- Ag3Hf2F14 (space group C2/m): r²SCAN formation energy per atom -2.77 eV/atom
- Th4BS3 (space group Cmmm): r²SCAN formation energy per atom -1.66 eV/atom
- TiCoPt (space group Cmcm): r²SCAN formation energy per atom -0.61 eV/atom
- CaSb4Te7 (space group P-3m1): r²SCAN+rVV10 formation energy per atom -0.41 eV/atom